crystal, system, theory, remark, result
the Σ35 (513)[11-2] symmetric tilt grain boundary in CsCl-type RuAl, -, LAK + Landauer transport, the same calculation in r2SCAN missed its lab check on pure metals' clean boundaries, area-specific resistance 1.29 fΩ m²; mean electron reflection probability 63.5 %; specific Landauer conductance (per unit area) 0.4933 ×10¹⁵ S/m²
Li-rich antiphase boundary on (1 0 0) with displacement vector 1/2[1 -1 0] in L12 Al3Li, -, LAK + Landauer transport, the same calculation in r2SCAN missed its lab check on pure metals' clean boundaries, area-specific resistance 0.476 fΩ m²; mean electron reflection probability 29.9 %; specific Landauer conductance (per unit area) 0.6289 ×10¹⁵ S/m²
the (311) twin boundary in C54 TiSi2, with a the shortest axis and c the longest, LAK + Landauer transport, the same calculation in r2SCAN missed its lab check on pure metals' clean boundaries, area-specific resistance 1.77 fΩ m²; mean electron reflection probability 54.1 %; specific Landauer conductance (per unit area) 0.3059 ×10¹⁵ S/m²
fcc Ir(111)/S/fcc Ir(111) junction with 12.1 S atoms per nm², "listed from the bottom up, close-packed rows parallel, the two leads aligned", r2SCAN + Landauer transport, this method missed its lab check on sharp joins of pure metals; an idealized interface, area-specific resistance 0.873 fΩ m²; mean electron reflection probability 62.3 %; specific Landauer conductance (per unit area) 0.7141 ×10¹⁵ S/m²
the fcc Cu(001) / 7 O atoms per nm² / fcc Cu(001) junction, "listed from the bottom up, close-packed rows parallel", PBEsol + Landauer transport, the same calculation in r2SCAN missed its lab check on sharp joins of pure metals; an idealized interface, area-specific resistance 0.833 fΩ m²; mean electron reflection probability 48.1 %; specific Landauer conductance (per unit area) 0.5776 ×10¹⁵ S/m²
asymmetric 52.2° grain boundary (3 -4 0)/(2 -11 10) (Σ75) in fluorite CoSi2, -, r2SCAN + Landauer transport, this method missed its lab check on pure metals' clean boundaries; a form of nearly equal energy has another resistance; may not be converged, area-specific resistance 2.31 fΩ m²; average probability that an electron coming from the (3 -4 0) grain is reflected 64.9 %; average probability that an electron coming from the (2 -11 10) grain is reflected 65.1 %; specific Landauer conductance (per unit area) 0.2812 ×10¹⁵ S/m²
Σ43 (335)[1-10] symmetric tilt grain boundary in bcc Mo, -, PBEsol + Landauer transport, the same calculation in r2SCAN missed its lab check, area-specific resistance 0.664 fΩ m²; mean electron reflection probability 45.2 %; specific Landauer conductance (per unit area) 0.6805 ×10¹⁵ S/m²
fcc Cu(111) / melt-quenched TiN (≈ 10 Å) / fcc Cu(111) trilayer, "mean of 3 small samples, listed from the bottom up, close-packed rows parallel, the two leads aligned", r2SCAN + Landauer transport, this method missed its lab check on sharp joins of pure metals; a learned potential made the glass, area-specific resistance 4.40 fΩ m²
[1-210] symmetric tilt grain boundary with boundary plane (30-35) in hcp Ru, -, r2SCAN + Landauer transport, this method missed its lab check; may not be converged, area-specific resistance 0.661 fΩ m²; mean electron reflection probability 53.1 %; specific Landauer conductance (per unit area) 0.8029 ×10¹⁵ S/m²
Σ77 (645)[11-2] symmetric tilt grain boundary in bcc W, -, r2SCAN + Landauer transport, this method missed its lab check; may not be converged, area-specific resistance 1.37 fΩ m²; mean electron reflection probability 53.5 %; specific Landauer conductance (per unit area) 0.3908 ×10¹⁵ S/m²
the Σ9 (221)[1-10] symmetric tilt grain boundary in fluorite NiSi2, -, r2SCAN + Landauer transport, this method missed its lab check on pure metals' clean boundaries, area-specific resistance 2.45 fΩ m²; mean electron reflection probability 58.0 %; specific Landauer conductance (per unit area) 0.2366 ×10¹⁵ S/m²
fcc Rh(111)/TaN(111)/fcc Rh(111) junction with 3 atomic layers of Ta-terminated rock-salt TaN, "listed from the bottom up, matched at 4:3:4 surface cells, strained by up to 0.1%, each crystal's close-packed rows turned from the last one's by 30° then 30°, the two leads twinned", r2SCAN + Landauer transport, this method missed its lab check on sharp joins of pure metals; an idealized interface; it has moments that may be an artifact, area-specific resistance 1.01 fΩ m²; mean electron reflection probability 69.2 %; specific Landauer conductance (per unit area) 0.6822 ×10¹⁵ S/m²
junction of (111)-oriented fcc copper with (001)-oriented B20-phase PdAl, "listed from the bottom up, matched at 17:4 surface cells, strained by up to 1.7%, each crystal's close-packed rows turned from the last one's by 5°", PBEsol + Landauer transport, the same calculation in r2SCAN missed its lab check on sharp joins of pure metals; an idealized interface, area-specific resistance 2.56 fΩ m²; average reflection probability R for electrons incident from the lower Cu side 79.0 %; average reflection probability of electrons arriving from the overlying PdAl 40.6 %; specific Landauer conductance (per unit area) 0.2340 ×10¹⁵ S/m²
Σ3 (111)[1-10] symmetric tilt grain boundary in CsCl-type RhAl, -, PBEsol + Landauer transport, the same calculation in r2SCAN missed its lab check on pure metals' clean boundaries; may not be converged, area-specific resistance 1.11 fΩ m²; mean electron reflection probability 32.3 %; specific Landauer conductance (per unit area) 0.2911 ×10¹⁵ S/m²
bcc Ta(110)–hcp Ru(0001) contact, "listed from the bottom up, matched at 9:11 surface cells, strained by up to 0.1%, each crystal's close-packed rows turned from the last one's by 5°", r2SCAN + Landauer transport, this method missed its lab check; an idealized interface, area-specific resistance 0.757 fΩ m²; average reflection probability R for electrons incident from the lower Ta side 56.6 %; 1 − T̄ for electrons incident from the upper Ru (T̄ = mean transmission probability) 56.0 %; specific Landauer conductance (per unit area) 0.7433 ×10¹⁵ S/m²
7.9 O atoms per nm² between two CsCl-type IrAl(110) crystals, "listed from the bottom up, close-packed rows parallel", LAK + Landauer transport, the same calculation in r2SCAN missed its lab check on sharp joins of pure metals; an idealized interface; a lower structure may exist, area-specific resistance 12.7 fΩ m²; mean electron reflection probability 78.2 %; specific Landauer conductance (per unit area) 0.06160 ×10¹⁵ S/m²